{"compound": "RuYGe", "space_group": "Pnma, #62", "method": "r2SCAN meta-GGA", "absorption cross section per particle volume (C_abs/V) for a small sphere immersed in water, 400 to 700 nm [μm²/μm³]": 15, "absorption cross section per particle volume (C_abs/V) for a small sphere immersed in water, 700 to 1350 nm [μm²/μm³]": 5.4}
{"compound": "Pt6ZrMg", "space_group": "P4/mmm, #123", "method": "r2SCAN meta-GGA", "Zr 4d electron count per atom (filled states)": 3.0, "normalized first moment of the occupied Zr 4d projected density of states about EF [eV]": -3.60, "Pt 5d electron count per atom (filled states)": 9.0, "normalized first moment of the occupied Pt 5d projected density of states about EF [eV]": -3.40}
{"compound": "Li2Mo4O13", "space_group": "P-1", "method": "r2SCAN meta-GGA", "mean Li Bader volume [Å³]": 3.1, "mean Mo Bader volume [Å³]": 9.5, "mean O Bader volume [Å³]": 15.5}
{"compound": "YFe3Ge2", "space_group": "P63/mmc", "method": "r2SCAN meta-GGA", "DOS at EF [per eV per atom]": 0.56}
{"compound": "VNbEu2O6", "space_group": "P21/c, #14", "method": "HSE06 hybrid DFT", "calculated minimum vertical gap between the valence and conduction bands [eV]": 0.60}
{"compound": "GaAg2Ba2", "space_group": "C2/m, #12", "method": "r2SCAN meta-GGA", "Bader partial charge averaged over Ba sites [e]": 1.18, "Bader partial charge averaged over Ag sites [e]": -0.87, "Bader partial charge averaged over Ga sites [e]": -0.61}
{"compound": "In2ZrSc", "space_group": "Pmmm, #47", "method": "r2SCAN meta-GGA", "In 5p electron count per atom (filled states)": 2.4, "normalized first moment of the occupied In 5p projected density of states about EF [eV]": -2.68}
{"compound": "InScO3", "space_group": "R-3, #148", "method": "r2SCAN meta-GGA", "elastic modulus c11 [GPa]": 313, "elastic modulus c12 [GPa]": 159, "elastic modulus c13 [GPa]": 120, "elastic modulus c33 [GPa]": 248, "elastic modulus c44 [GPa]": 77.6, "elastic modulus c14 [GPa]": 9.5}